Task: estimate the DFT-PBE result for CuIn intermetallic in P3m1 (remark: doubtful).
Answer: near-Fermi-level density of states (DOS, window half-width ≈ 0.2 eV) 0.389 states/eV per atom and mean magnitude of the group velocity on the Fermi surface 8.723 10⁵ m/s

Task: estimate the DFT-PBE result for Ca2Zr2SSe5 in Amm2.
Answer: near-Fermi-level density of states (DOS, window half-width ≈ 0.2 eV) 0.123 states/eV per atom

Q: What does DFT-PBEsol give for cubic perovskite BaNbO3?
A: The near-Fermi-level density of states (DOS, window half-width ≈ 0.2 eV) is 0.241 states/eV per atom.

Task: estimate the DFT-PBE result for Mg6LuHf intermetallic in P-6m2.
Answer: near-Fermi-level density of states (DOS, window half-width ≈ 0.2 eV) 0.620 states/eV per atom

Task: estimate the DFT-PBE result for PtAgCu3 intermetallic in Cm.
Answer: near-Fermi-level density of states (DOS, window half-width ≈ 0.2 eV) 0.338 states/eV per atom

Q: What does DFT (LDA) give for Pd2Ni2GeSi3 in Pm (+0.75% (010) biaxial strain)?
A: The near-Fermi-level density of states (DOS, window half-width ≈ 0.2 eV) is 0.258 states/eV per atom, the energy relative to the unstrained structure is 0.973 meV per atom and the average in-plane stress (tensile positive) is 1.229 GPa.

Task: estimate the DFT-PBEsol result for ruthenium iridium silicide (RuIrSi4) in P4/mmm.
Answer: near-Fermi-level density of states (DOS, window half-width ≈ 0.2 eV) 0.564 states/eV per atom

Task: estimate the DFT-r2SCAN result for Pt6GaAl intermetallic in P4/mmm (P = 1.5 GPa).
Answer: near-Fermi-level density of states (DOS, window half-width ≈ 0.2 eV) 0.617 states/eV per atom